Computed values

Task: estimate the the RPA on the bulk modulus (on r2SCAN's orbitals) result for Be2Ga2O5 [Ima2].
Answer: bulk modulus in the random-phase approximation 198 GPa